Simulation summary

- WMn (Cmmm): r2SCAN (remark: doubtful: it includes the strain energy of another functional's geometry) ΔEf 0.25 eV per atom
- Sn3Ge5 (P-43m): r2SCAN ΔEf 0.04 eV per atom
- Mg2ZrGeO6 (Pmm2, #25): LDA (remark: doubtful: it includes the strain energy of another functional's geometry) ΔEf -2.69 eV per atom
- TaPt3S6Te2 (P-6m2): LDA (remark: doubtful: it includes the strain energy of another functional's geometry) ΔEf -0.30 eV per atom
- HfSnO4 (P-4m2, #115): PBE (remark: doubtful: it includes the strain energy of another functional's geometry) ΔEf -2.46 eV per atom
- Nd2Fe12P7 (P-6, #174): PBE ΔEf -0.67 eV per atom
- BGaAlSb3 (P3m1): PBE+D3(BJ) (remark: doubtful: it includes the strain energy of another functional's geometry) ΔEf 0.21 eV per atom
- CoMo (Pm-3m, #221): PET-OMat-S (machine-learned potential) ΔEf 0.28 eV per atom
- Hf4WSi5 (R-3m, #166): PBE ΔEf -0.35 eV per atom
- YSc2In2N5 (R-3m, #166), ordered R-3m structure with 25% unlike-atom pairs: PBEsol ΔEf -1.12 eV per atom
- Au2In (P63/mmc): WC ΔEf -0.10 eV per atom
- SnSi5 (P3m1, #156): SevenNet-0 (machine-learned potential) ΔEf 0.09 eV per atom
- TaWMoP3 (P-6m2), P-6m2 order with 0% unlike pairs: r2SCAN ΔEf -0.71 eV per atom
- ZrAlInC (P-6m2, #187): LAK (remark: doubtful: it includes the strain energy of another functional's geometry) ΔEf -0.26 eV per atom
- Sr2AuP (Cmcm, #63): PET-MAD-S 1.6 (machine-learned potential) ΔEf -0.98 eV per atom
- LiPb2C4 (Amm2, #38): PET-OMAD-S (machine-learned potential) ΔEf 0.76 eV per atom